Computed values

Formula	Symmetry	System	Method	Remark	Result
tetragonal V4WIr5 (101) surface	P4/mmm, No. 123	thickness t = 10.8 Å	vdW-DF3-opt2	doubtful: it includes the strain energy of another functional's geometry	surface energy 3.17 J m⁻²
orthorhombic La2AlSi (010) surface	Amm2, No. 38	thickness t = 11.2 Å	HSE06	doubtful: it includes the strain energy of another functional's geometry	surface energy 1.18 J m⁻²
Y8PSe4S3	R-3m	neutral P-on-Se antisite (site 1 of 2), 32-atom cell, from the pure elements	BEEF-vdW	doubtful: it includes the strain energy of another functional's geometry	formation enthalpy 0.15 eV
RuNiSi	P3m1	-	r²SCAN+rVV10	-	enthalpy of formation -0.44 eV per atom